DFT results

Ru(CO)₂ adsorbed on Ru(0001) already carrying 9.8 O adatoms per square nanometre, A = 1.02 nm² by optB88-vdW//rev-vdW-DF2 (remark: the same calculation in rev-vdW-DF2 missed its lab check on clean surfaces; a ligand is bound by another atom than usual) → E_ads − E_ads(clean surface), positive if weaker 0.82 eV
c-Si, substitutional Sn paired with a Cl interstitial defect, net spin moment: 0 μB for charge +1, 1 μB for charge 0 by HISS (remark: the pair isn't bound at some charges; from an extrapolated curve; such values missed their lab check) → energy released on relaxing charge state 0 from the equilibrium geometry of charge state +1 to its own 0.14 eV
•N≡Si2Al dangling bond with an added F, near the interface of Si₃N₄ on polar-face Al₀.₂₅Ga₀.₇₅N, amorphous Si₃N₄ on Al₀.₂₅Ga₀.₇₅N(0001) (metal polarity), interface 1, 1.1 Å into the Si₃N₄ by HSE06 (remark: one site in one model; the passivant doesn't stay bonded at the defect; the defect moves or rebonds away from this site) → net spin moment of the cell at charge -1 1 μ_B, minimum bond length at the F atom (F–Si bond), charge state -1 1.685 Å, IAO partial charge on F (charge state -1) -0.50 e, largest atomic Hirshfeld spin population, on N, charge state -1 0.55 μ_B
(001)-oriented silicon strained −3.0% in plane, with its 2×1 surface capped by hydrogen, neutral S atom on Si's site, simulation cell of area 2.22 nm² by r2SCAN+rVV10 (remark: this method missed its lab check; a carrier lies partly on the slab's underside; includes a rearrangement of the surface) → segregation energy from the ninth atomic layer to the top atomic layer (negative if favourable) -0.57 eV, E_seg(9→2), negative if favourable -0.38 eV, energy to move the atom from the ninth to the third atomic layer below a dimer row, negative if favourable -0.52 eV
monoclinic ZrO2 (P21/c), C on O's site next to Y on Zr's site, charge 0, spin 1/2, on the O site with 3 Zr at a mean 2.09 Å, about C1 symmetry, nucleus: Zr with 6 O at 2.09 to 2.31 Å and 1 C at 2.25 Å, 2.25 Å from the atom with the most spin by DD-PBE0 on HSE06 geometries → CQ(⁹¹Zr) -28.7 MHz, Voronoi spin population of the atom 0.017 electrons
an In vacancy near the interface of pseudomorphic In0.5Ga0.5As on InP(001), 6.7 Å into the InP from interface 1, at a site bonded to 4 P by HSE06 (remark: one site in one model; one charge is only metastable; the defect moves or rebonds away from this site; this method missed its lab check; includes rebonding) → mass-weighted distortion ΔQ (+3/+1) 25.8 amu^½ Å
fluorinated rutile SnO2(110), with 4.7 terminal F and 4.7 bridging F per nm², etch step *SnF2 + HCl(g) → *SnF2-Cl + H (on 1 O) (HCl splitting its H-Cl bond), at a site with one Sn that starts bonded to O at 2.02, O at 2.02, O at 2.03, O at 2.03, F at 2.08 and F at 2.08 Å, 1.29 nm² cell by r2SCAN+rVV10 (remark: sensitive to the slab's thickness) → HOMO level of the slab before the etch step (E_vac = 0) -9.97 eV, position of the slab's lowest empty level prior to reaction, with the vacuum level set to zero -7.81 eV, change in surface-normal dipole per cell at the TS vs. the pre-reaction surface (outward positive) 0.01 e Å
ZB InP, P antisite on the In site paired with a H interstitial defect, charge +1, C3v symmetry, local vibrational mode: the 4th highest of 9 found about its light atoms by r²SCAN (remark: further local modes may be missing) → harmonic vibrational frequency 372 1/cm
HfSiO₄ (I4₁/amd), La replacing Hf paired with P replacing Si, charge +1, spin 1/2, about C2v symmetry, nucleus: O with 1 Si at 1.61 Å and 2 Hf at 2.09 to 2.34 Å, 4.18 Å from the atom with the most spin, mean of 2 alike by r2SCAN on HSE06 geometries (remark: not a gapped ground state in this method) → ¹⁷O NQCC 2.85 MHz, Voronoi spin population of the atom 0.060 electrons
α-cristobalite SiO2(101) with 4.9 single silanols per nm², band of the Si-O stretch of OH bonded to Si (mixed with the bend of OH bonded to Si; motion of the slab's own bonds; the lower in wavenumber of 2 such; one mode per cell) at the reacting site after the step O-H* + Hf(MeCp)2Me(OMe) → O-Hf(MeCp)2Me* + MeOH, 1.6 nm² cell by PBEsol (remark: the product may have lower forms) → average bond length for the stretching mode 1.632 Å
amorphous 2:1:3 indium-gallium-zinc oxide, O atom (bonded to 2 In and 3 Zn; to 1 In and 3 Zn without the defect; 3.54 Å from the defect) at an O vacancy holding one H (charge +1; as H on metal; the missing O was bonded to 1 Ga and 3 Zn; nearest metals Zn at 1.8 Å, Zn at 2.0 Å, Zn at 2.3 Å, Ga at 2.9 Å and Zn at 3.4 Å) by r²SCAN (remark: not checked against measurements; a learned potential made the glass; without the cell's charged background, about 0.2 eV higher per unit of positive charge; with the core hole its sign may differ) → initial-state contribution to the O 1s binding energy shift from the average over O atoms in the defect-free film -0.27 eV, change in the atom's initial-state O 1s binding energy on introducing the defect 0.13 eV
TS1 structure on the aqueous-phase pathway for Sn–O scission of Sn(OH)₃-OSn(OH)₃ (a molecular model of SnO₂) by the HF₂⁻ anion, 2 further explicit waters, etchant at 1 mol/L, a path on which the metal first binds the new group; at this point: Sn-F forms and H transfer by B3LYP-D4/C-PCM → d(Sn–O) for the bond to the leaving group 2.134 Å, absolute value of the imaginary frequency 44 1/cm, Sn···F distance for the bond being formed 3.168 Å, angle between the forming bond and the leaving-group bond 85 degrees
amorphous 1:1:2 indium-gallium-zinc oxide, Ga atom (bonded to 4 O; 3.26 Å from the defect) at an O vacancy holding one H (charge -1; as H on metal; the missing O was bonded to 1 Ga and 2 Zn; nearest metals Zn at 1.6 Å, Ga at 1.7 Å, Zn at 2.1 Å, Zn at 3.2 Å and Ga at 3.3 Å) by r²SCAN (remark: such values missed their lab check; a learned potential made the glass; it may ionize in a larger cell; metals trap two of the electrons, and in HSE06 such forms are almost never as stable as charge +1; the sign means little, as η is near 1) → quadrupole interaction constant C_Q of the ⁷¹Ga nucleus 7.8 MHz, EFG asymmetry parameter η 0.91
zinc-blende GaAs, Pt interstitial defect, most favourable atomic arrangement for each defect charge by r²SCAN → lowest principal value of the force dipole tensor at defect charge q = 0 (positive when it dilates the crystal) 7.8 eV, second-largest principal component of the elastic dipole tensor for charge state 0 (positive if the defect expands the lattice) 7.8 eV, largest principal value of the elastic dipole tensor in charge state 0 (positive for lattice expansion) 8.1 eV
reaction cyclo[C(CHC)CCHCHCH]* → cyclo[C(CH)CCHCHCH]* + C* on Al-terminated Ni2Al3(10-11) by RPBE//rev-vdW-DF2 → forward barrier Ea,fwd, referenced to the adsorbed reactant 1.08 eV
antimony diffusion in the Rh lattice by PBEsol (remark: the same calculation in r2SCAN missed its lab check) → Em(Sb_Rh–V_Rh) 2.10 eV